formula	symmetry	case	functional	remark	result
W9Sn2Pt16	Immm, No. 71	close pair	PET-OMAD-S (machine-learned potential)	-	pair interaction energy E_int (negative values indicate attraction) -0.075 eV
haradaite (SrVSi2O7)	-	-	r²SCAN	-	highest spin magnetic moment among all atomic sites 0.782 μB
Sr6NbO8	I4/mmm, No. 139	nitrogen on the oxygen site (6-fold site), 1 in 16	HSE	-	average DOS within approximately ±0.4 eV of the Fermi level 0.241 states/eV per atom
SrFeO6I	P312, No. 149	(11-20) facet, 5.2 Å film	HISS	not the ground state	total magnetic moment per atom 0.33 Bohr magnetons per atom
2H delafossite AgAlO2	-	vanadium on the silver site, 1 in 8	GGA-PBEsol	-	substitutional energy 0.54 eV
La3Co2Sn7	P2/m, No. 10	nickel on the cobalt site, 1 in 4	optPBE-vdW	-	average DOS within approximately ±0.4 eV of the Fermi level 0.650 states/eV per atom
MgScPtAu	F-43m, No. 216	cadmium on the gold site, 1 in 16	HSE	-	average DOS within approximately ±0.4 eV of the Fermi level 0.407 states/eV per atom
La2PtGa	P21/m	(100) surface, 17.1 Å film	MACE-MPA-0 (machine-learned potential)	-	surface formation energy 0.72 J/m2